Calculated properties

Calculations on Ga2TeSe [#69] ((001) plane strained biaxially by -1%) with DFT-PBE yield a maximum first-shell Ga–neighbour separation r_max of 3.418 Å and an out-of-plane strain ε⊥ for the (001) orientation of 0.573 %.

Calculations on Ge3BiGaTe6 [#160] ((0001) plane strained biaxially by -1.2%) with rev-vdW-DF2 yield an out-of-plane strain ε⊥ for the (0001) orientation of 1.449 %.

Calculations on CrTi3Ag3O8 [#166] with DFT-r2SCAN yield a largest atomic spin magnetic moment of 2.830 Bohr magnetons.

With DFT (LDA), we obtain for AgNi [P3m1] (remark: doubtful: it includes the strain energy of another functional's geometry) a formation energy from the elements of 0.23 eV/atom.